Computed values

Formula & Symmetry & System & Method & Remark & Result \\
\hline
YScInN$_{3}$ & P-3m1, no. 164 & P-3m1 order with 0% unlike pairs & DFT-PBEsol & - & crystallographic density D$_{x}$ 6.349 g/cc; mean nearest-neighbour distance 2.320 Å; a 3.312 Å; length of lattice vector c 16.01 Å \\
Ti$_{3}$Co$_{3}$GeSi$_{2}$ & P-62m, no. 189 & +1.6% biaxial strain in the (0001) plane, other dimensions held & DFT-PBE & - & density of states within about 0.2 eV of the Fermi energy 0.833 states/eV per atom; strain energy 7.033 meV per atom; direction-averaged in-plane stress σ$_{ip}$ (positive for tension) 5.954 GPa \\
BaFe$_{2}$HfO$_{6}$ & R32, no. 155 & - & WC & not the ground state & magnetic moment per atom 0.77 Bohr magnetons per atom \\
cubic SrMoO$_{3}$ & - & - & PW91 & - & density of states within about 0.2 eV of the Fermi energy 0.379 states/eV per atom \\
half-Heusler LaPtBi & - & - & PET-OMat-S (machine-learned potential) & - & bulk modulus 78 GPa \\
LaBiAl$_{2}$O$_{6}$ & Fm-3m, no. 225 & - & DFT-r2SCAN & - & ΔH$_{f}$ -2.97 eV/atom \\
LaYAl2O6 & I-42m & -1.5% biaxial strain in the (001) plane, other dimensions held & DFT-PBEsol & - & computed minimum direct band gap 3.540 eV \\
CoAgCu$_{2}$ & R-3m, no. 166 & - & DFT-PBEsol & - & crystallographic density D$_{x}$ 9.686 g/cc; mean nearest-neighbour distance 2.520 Å; a 2.619 Å; length of lattice vector c 25.45 Å; average distance from the Co site to its 12 nearest neighbors 2.553 Å \\
ScAgC$_{2}$ & P4/nmm, no. 129 & - & DFT (LDA) & - & cell volume per atom 12.1 Å3/atom \\
AuCd & P-6m2, no. 187 & - & PBEsol+SOC & - & density of states within about 0.2 eV of the Fermi energy 0.330 states/eV per atom \\
Li$_{3}$AuH$_{4}$O$_{4}$ & Cm, no. 8 & - & HSE06@PBE & - & computed VBM–CBM gap 2.98 eV \\
LuFe$_{4}$P$_{12}$ & Im-3, no. 204 & - & DFT-PBE & doubtful & density of states within about 0.4 eV of the Fermi energy 0.268 states/eV per atom \\